Computed values

With mTASK, we obtain for BiGaS3 (space group P2_1/m) an effective mass of electrons of 0.52 m₀. With DFT (PBEsol), we obtain for Zr6N2O (space group P-31m) a bulk elastic modulus of 164 GPa. With HSE06 hybrid DFT, we obtain for SrZn4S5 (space group C2/m) a calculated E_g of 2.12 eV. With PET-OMAD-S (machine-learned potential), we obtain for BaCuAl6 (space group P4/mmm) an isotropic shear modulus μ (Hill approximation) of 38.04 GPa, a Hill-averaged Young's modulus of 94.73 GPa, a C11 of 107.5 GPa, a C12 of 26.82 GPa, a C13 of 44.21 GPa and a C33 of 115.5 GPa.